Simulation summary

Formula; Symmetry; Functional; Result
Ba2SrCu3F14; C2/c; DFT-r2SCAN; ΔH_f -2.9 eV per atom
ordered Sr0.5Ca1.5NI; P3m1; r²SCAN shifted to the HSE06 gap; "long-wavelength refractive index 2.22; high-frequency relative permittivity 4.95; refractive index n (λ = 589 nm) 2.34; double refraction at long wavelengths 0.061; birefringence at a wavelength of 589 nm 0.076; Abbe no. 13"
Ca6PN2; C2/m; DFT-r2SCAN; "C44 40.0 GPa; C55 29.7 GPa; C66 32.8 GPa; C15 10.6 GPa; C25 -2.3 GPa; C35 -14.1 GPa"
Nb2Co5ZnB2; P4/mbm; DFT-r2SCAN; "magnitude of the Zn quadrupole coupling constant 6.43 MHz; highest nuclear quadrupole resonance frequency of zinc 1.93 MHz; principal component of the electric field gradient at the boron site -0.05 ×10²¹ V/m²; η_Q(B) 0.87; magnitude of the B quadrupole coupling constant 0.047 MHz; highest nuclear quadrupole resonance frequency of boron 0.026 MHz"